* amorphous InGaZnO4 of low density (5.24 g/cm³), In atom (neighbours O at 2.13, 2.15, 2.17, 2.18, 2.22 and 2.45 Å; nearest metal In at 3.22 Å; 4.48 Å from the defect) at an O vacancy (charge +1; the missing O was bonded to 2 In and 1 Zn; nearest metals In at 2.0 Å, In at 2.0 Å, Zn at 2.2 Å, Zn at 3.1 Å and Ga at 3.1 Å): LAK on r2SCAN geometries (remark: a learned potential made the glass; this form is never the stable one in HSE06) net s spin on the atom (in its PAW sphere) 0.003 electrons, net p spin on the atom (in its PAW sphere) 0.001 electrons, net d spin on the atom (in its PAW sphere) 0.001 electrons
* cleavage of adsorbed SiO into coadsorbed O and Si on an Mo(110) surface with a preexisting Si coverage of 16.9 nm⁻², 1.12 nm² surface supercell: optB88-vdW//rev-vdW-DF2 (remark: the same calculation in rev-vdW-DF2 missed its lab check on clean surfaces' barriers; the surface itself rearranges; the layer rearranges into a higher form than its reference, and a lower one may exist; the barrier may be too high, as the path starts above the reactants' lowest state) reverse activation barrier from the separately adsorbed products 0.78 eV